Simulation summary

cubic InNbF6 in Fm-3m | vdW-DF | V/N 25.7 Å3/atom